DFT results

gaseous SiH2FI⁻, doublet, anion of: fluoroiodosilane | ωB97X-D3(BJ) | q_Hirshfeld(Si): 0.07 e | Hirshfeld net atomic charge on each hydrogen: -0.12 e | q_Hirshfeld(F): -0.30 e | q_Hirshfeld(I): -0.54 e | Hirshfeld spin population ρ_spin(Si): 0.63 | per-atom H Hirshfeld spin population: 0.03
a-Ga-Zn-O (cation ratio Ga:Zn = 1:1), O atom (bonded to 4 Zn at 1.92 to 2.04 Å), sample 2, generated by quenching, no defect introduced | LAK on r²SCAN geometries (remark: such values missed their lab check; a learned potential made the glass) | C_Q (e²qQ/h) of ¹⁷O: 2.90 MHz
zinc oxide (ZnO), Cu_{Zn}-N_{O}, charge 0, spin 1, about C1 symmetry, nucleus: Zn with 3 O at 1.96 Å and 1 N at 2.06 Å, 3.16 Å from the atom with the most spin | PBEsol on HSE06 geometries | quadrupole coupling constant of ⁶⁷Zn: 11.4 MHz | N↑ − N↓ in the atom's Voronoi cell: 0.057 electrons
ScCoB4 (space group #55), r²SCAN meta-GGA geometry, axes labelled b, a, c from longest to shortest | hybrid DFT (HSE06) | ⟨v_F⟩: 4.05 ×10⁵ m/s
interstitial H near the interface of amorphous Al2O3 on β-Ga2O3(-201), 1.2 Å into the amorphous Al2O3 from interface 2, bonded to 1 O at charge +1, bonded to 1 Ga at charge -1 | HISS (remark: one site in one model; shallow levels aren't counted) | stable charge with the Fermi level at the VBM of β-Ga2O3: 1 e | stable charge with the Fermi level at the CBM of β-Ga2O3: -1 e
clean Cu(111), reaction [C5H4N]* + Hf(NEtMe)4 → NEtMe* + [C5H4N]Hf(NEtMe)3* (Hf(NEtMe)4 = tetrakis(ethylmethylamido)hafnium) at a full inhibitor layer of pyridine (bound by pyridine → C5H4N* + ½ H2; 4.7 per nm²), lateral cell area 1.48 nm², under 10 Pa of gas | transition-state theory on r²SCAN+rVV10 (remark: not checked against measurements; a surface atom is drawn up, over an unknown barrier; from a constrained structure, not a true saddle; the final products' energy is unknown; with estimated vibrations) | lg(r_net / s⁻¹) per site, competing pathways excluded, T = 150 °C: -42.2 | lg(r_net / s⁻¹) per site, competing pathways excluded, T = 250 °C: -34.9 | lg(r_net / s⁻¹) per site, competing pathways excluded, T = 350 °C: -30.0
sinoite (disilicon dinitride oxide), Fe_{Si} | DFT (r2SCAN) | minimum Fe–O interatomic distance in charge state 0: 1.78 Å | magnitude of the Fe displacement from its lattice site for defect charge 0: 0.11 Å | minimum Fe–O interatomic distance in charge state -1: 1.83 Å | magnitude of the Fe displacement from its lattice site for defect charge -1: 0.08 Å | minimum Fe–O interatomic distance in charge state -2: 1.87 Å | magnitude of the Fe displacement from its lattice site for defect charge -2: 0.16 Å
a-In-Ga-O (cation ratio In:Ga = 3:1), O atom (of those within 4 Å) whose 1s level changes most at an O vacancy (charge +2) | r²SCAN with half a core hole (remark: such values missed their lab check; a learned potential made the glass; some sites include a lasting rearrangement of the glass) | 1σ(ΔE_centroid) for O K-edge absorption over 16 sites: 0.27 eV | shift in the centre of gravity of the O K-edge absorption with respect to the same atom in the absence of the defect, mean across the 5 sites with 2 In and 1 Ga bonded neighbours: -0.10 eV | shift in the centre of gravity of the O K-edge absorption with respect to the same atom in the absence of the defect, mean across the 4 sites with 3 In and 1 Ga bonded neighbours: -0.18 eV | shift of the centroid of the O K-edge absorption (relative to the same atom without the defect, mean over the 4 sites where it's bonded to 4 In): -0.21 eV